With DFT (r2SCAN), we obtain for C3Nb3TaW2 in P3m1, No. 156 a density of states within about 0.2 eV of the Fermi level of 0.365 states/eV per atom.

With hybrid DFT (HSE06), we obtain for AuBiPb in P3m1, No. 156 (remark: doubtful: it relaxed to a cell whose proportions differ from the given one's by over 8%) a density of states within about 0.2 eV of the Fermi level of 0.242 states/eV per atom and a mean Fermi velocity of 8.846 10⁵ m/s.

Calculations on vanadium disulfide (VS2) in R-3m, No. 166 with rMS-RPBEl yield a density of states within about 0.2 eV of the Fermi level of 0.361 states/eV per atom, a mean Fermi velocity of 1.976 10⁵ m/s, a spin polarisation near the Fermi level of 38.22 % and a largest spin moment on one atom of 1.070 μB.

With hybrid DFT (HSE06), we obtain for Nb5Mo3 in P4/mmm (at 6 GPa) a density of states within about 0.2 eV of the Fermi level of 0.673 states/eV per atom.

With DFT-LDA, we obtain for Mo2SiGe3 in C2 a density of states within about 0.2 eV of the Fermi level of 0.235 states/eV per atom.

Calculations on AlV2 in Cmcm, No. 63 with DFT (PBEsol) yield a density of states within about 0.2 eV of the Fermi level of 0.891 states/eV per atom, a shear modulus (Hill average) of 64.97 GPa, a Young's modulus (Hill average) of 172.4 GPa, a Poisson's ratio (Hill average) of 0.327, a longitudinal speed of sound in a polycrystal of 6.944 km/s and a transverse speed of sound in a polycrystal of 3.520 km/s.

With rSCAN, we obtain for FeRuScZr in F-43m, No. 216 a density of states within about 0.2 eV of the Fermi level of 0.524 states/eV per atom and a mean Fermi velocity of 5.354 10⁵ m/s.

With hybrid DFT (HSE06), we obtain for NbMoCN in P-6m2 a density of states within about 0.2 eV of the Fermi level of 0.267 states/eV per atom.